Q: What does r2SCAN meta-GGA give for the point defect Ru$_{Cu}$ in spinel GeCu$_{2}$O$_{4}$ (space group I4$_{1}$/amd) (1 out of 8)?
A: The substitution energy E$_{sub}$ is 1.37 eV.

Q: What does DFT-LDA give for the point defect Cd$_{Zn}$ in tetragonal Y$_{2}$Pd$_{4}$ZnSi$_{3}$ (space group P$\bar{4}$m2) (1 out of 4) (remark: doubtful: it includes the strain energy of another functional's geometry)?
A: The substitution energy E$_{sub}$ is 0.80 eV.

Task: estimate the r²SCAN+rVV10 result for S substituting for N (site 1 of 6) in Sn2GeSi3N8 (space group Cm) (1 in 16) (remark: doubtful: it includes the strain energy of another functional's geometry).
Answer: substitution energy E$_{sub}$ 2.52 eV

Q: What does HSE06 hybrid DFT give for Se substituting for Cl in FrCdCl3 (space group P63/mmc) (1 in 18) (remark: doubtful: it includes the strain energy of another functional's geometry)?
A: The substitution energy E$_{sub}$ is 2.57 eV.

Task: estimate the r2SCAN meta-GGA result for the point defect Zr$_{La}$ (9-fold site) in tetragonal ordered La$_{4}$As$_{2.5}$P$_{0.5}$ (space group I$\bar{4}$) (1 out of 16) (remark: doubtful).
Answer: substitution energy E$_{sub}$ 1.33 eV

Task: estimate the DFT-LDA result for Zn substituting for Al in Ga3AlPAs3 (space group Pmm2) (1 in 4) (remark: doubtful: it includes the strain energy of another functional's geometry).
Answer: substitution energy E$_{sub}$ 1.03 eV

Task: estimate the HSE06 hybrid DFT result for F substituting for O in Bi3Se3O (space group P63/m) (1 in 4).
Answer: substitution energy E$_{sub}$ -0.18 eV

Q: What does r²SCAN+SOC give for the point defect Al$_{Ge}$ (6-fold site) in rhombohedral BaGe$_{7}$P$_{12}$ (space group R$\bar{3}$) (1 out of 14) (remark: doubtful)?
A: The substitution energy E$_{sub}$ is -0.75 eV.

Task: estimate the DFT-LDA result for the point defect Sc$_{Y}$ in tetragonal YCoSi (space group P4/nmm) (1 out of 8) (remark: doubtful: it includes the strain energy of another functional's geometry).
Answer: substitution energy E$_{sub}$ -0.09 eV

Task: estimate the DFT-LDA result for the point defect B$_{C}$ in hexagonal Ti$_{3}$C$_{2}$Si (space group P6$_{3}$/mmc) (1 out of 16) (remark: doubtful: it includes the strain energy of another functional's geometry).
Answer: substitution energy E$_{sub}$ 1.21 eV

Task: estimate the PET-OMat-S (machine-learned potential) result for Cu substituting for Zn (site 1 of 2) in Cd3ZnS4 (space group P3m1) (1 in 6).
Answer: substitution energy E$_{sub}$ 1.59 eV

Task: estimate the DFT (PBEsol) result for I substituting for Te (site 1 of 3) in Zn7S4Te3 (space group R3m) (1 in 9) (remark: doubtful: it relaxed to a cell whose proportions differ from the given one's by over 8%).
Answer: substitution energy E$_{sub}$ 0.89 eV

Q: What does rVV10 give for the point defect Nb$_{In}$ in Bi2Te3-type In$_{2}$Te$_{3}$ (1 out of 14)?
A: The substitution energy E$_{sub}$ is 0.04 eV.

Q: What does vdW-DF2 give for the point defect In$_{Ge}$ (site 1 of 3) in monoclinic ordered Sn$_{0.1875}$Ge$_{0.1875}$Si$_{0.625}$ (space group Cm) (1 out of 6) (remark: doubtful: it includes the strain energy of another functional's geometry)?
A: The substitution energy E$_{sub}$ is 0.69 eV.

Q: What does r2SCAN meta-GGA give for Ge substituting for Ga (next to 3 As and 1 P) in Ga2AlPAs2 (space group C2) (1 in 12) (remark: doubtful)?
A: The substitution energy E$_{sub}$ is 1.73 eV.

Task: estimate the DFT (PBEsol) result for Sb substituting for Cd (site 5 of 5) in Cd5ZnSe5Te (space group Pmm2) (1 in 10).
Answer: substitution energy E$_{sub}$ 2.42 eV

Q: What does DFT (PBEsol) give for the point defect O$_{F}$ (next to 1 Sn) in rhombohedral Rb$_{2}$PbSnF$_{6}$ (space group R3) (1 out of 24) (remark: doubtful)?
A: The substitution energy E$_{sub}$ is 2.28 eV.

Q: What does SOGGA11 give for Zn substituting for Ga in chalcopyrite CuGaTe2 (space group I-42d) (1 in 8)?
A: The substitution energy E$_{sub}$ is -0.03 eV.

Q: What does PBEsol+D3 give for Br substituting for Cl (2-fold site) in H4CdCN2OCl2 (space group P-1) (1 in 8)?
A: The substitution energy E$_{sub}$ is 0.26 eV.

Q: What does r²SCAN+D3(BJ) give for Sn substituting for Te in 1T-TiTe2 (space group P-3m1) (1 in 18)?
A: The substitution energy E$_{sub}$ is 1.91 eV.

Task: estimate the HSE06 hybrid DFT result for In substituting for Pd (site 3 of 4) in Nb2PtPd9 (space group P4/mmm) (1 in 18) (remark: doubtful: it includes the strain energy of another functional's geometry).
Answer: substitution energy E$_{sub}$ 1.76 eV

Task: estimate the r2SCAN meta-GGA result for the point defect Bi$_{Pb}$ in hexagonal PbS (space group P6$_{3}$/mmc) (1 out of 18).
Answer: substitution energy E$_{sub}$ 1.24 eV

Task: estimate the r2SCAN meta-GGA result for the point defect Sn$_{Ga}$ in rhombohedral GaAl$_{5}$Sb$_{6}$ (space group R3) (1 out of 4).
Answer: substitution energy E$_{sub}$ 1.22 eV

Q: What does DFT (PBEsol) give for the point defect Ru$_{In}$ in B2 RhIn (1 out of 16)?
A: The substitution energy E$_{sub}$ is 2.37 eV.